Simulation summary

Ba2OTe (P3121, #152) by DFT-HSE06 => total magnetic moment per atom 0.0 μB/atom
Lu2CdO4 (Fd-3m) by DFT-PBE => total magnetic moment per atom 0.0 μB/atom
Sr3Ir2O9 (Cm, #8) by DFT-r2SCAN => total magnetic moment per atom 0.0 μB/atom
Be4CN4 (Cmcm) by DFT-PBE => total magnetic moment per atom 0.0 μB/atom
FeRh3 (P63/mmc, #194) by DFT-r2SCAN => total magnetic moment per atom 0.0 μB/atom
LiFe2Ni6Ge4 (P6/mmm, #191) by DFT-r2SCAN => total magnetic moment per atom 0.0 μB/atom
MgMnH3 (Pm-3m, #221) by DFT-r2SCAN => total magnetic moment per atom 0.0 μB/atom
URe2 (Cmcm, #63) by DFT-PBE => total magnetic moment per atom 0.1 μB/atom
Ag2NiFeO4 (C2/m) by r²SCAN+U => total magnetic moment per atom 0.0 μB/atom
Y4CAsS2 (I4/mmm, #139) by DFT-r2SCAN => total magnetic moment per atom 0.0 μB/atom
Ca2Fe3O8 (C2/m, #12) by DFT-r2SCAN => total magnetic moment per atom 0.0 μB/atom
Na2NiAlO4 (P-1, #2) by r²SCAN+U => total magnetic moment per atom 0.0 μB/atom
CsAgTe2 (I4/mmm, #139) by DFT-r2SCAN => total magnetic moment per atom 0.0 μB/atom
Na2PdBr5 (P-1, #2) by r²SCAN+rVV10 => total magnetic moment per atom 0.0 μB/atom
Tl2TiWO6 (R3m, #160) by DFT-HSE06 => total magnetic moment per atom 0.0 μB/atom
LiMn2As2 (I4/mmm) by DFT-r2SCAN => total magnetic moment per atom 0.0 μB/atom